Simulation summary

DFT (PBEsol) predicts that TiO2 in the rutile structure with Al on 1 of the Ti sites and F on 1 of the O sites in 8 formula units (lowest arrangement found, (001) film at -2% biaxial strain, space group Cm, the ideal rutile cell's axes a ≤ b, single domain at 0 K and fixed strain) (remark: the same calculation in r2SCAN+rVV10 missed its lab check; undoped rutile TiO2 comes out much too soft) has a lowest principal static permittivity of 71.0, a middle principal static permittivity of 98.1 and a highest principal static permittivity of 136.
binary-encounter-Bethe (BEB) theory on Hartree-Fock orbitals with an ωB97M-V threshold predicts that gaseous AlH(NEtMe) (name: (ethylmethylamido)hydridoaluminium) (remark: not checked against measurements) has a total electron-impact ionization cross section at 50 eV of 13.5 Å², a total electron-impact ionization cross section at 70 eV of 14.0 Å², a total electron-impact ionization cross section at 100 eV of 13.4 Å², a total electron-impact ionization cross section at 200 eV of 10.4 Å², a total electron-impact ionization cross section at 500 eV of 5.99 Å² and a total electron-impact ionization cross section at 1000 eV of 3.60 Å².